[r2SCAN] Ti4Co3IrSb4 [P-43m]: volume per atom = 17.4 A^3/atom